{"compound": "ordered AlP0.5As0.5", "space_group": "I-42d", "system": "(110) surface, 9.8 Å thick film", "method": "r2SCAN+D3(BJ)-ATM", "electron affinity χ [eV]": 4.54}